DFT-PBEsol run on hexagonal Al3Cu [P6_3/mmc, #194] finished: density of states within about 0.2 eV of the Fermi energy = 0.423 states/eV per atom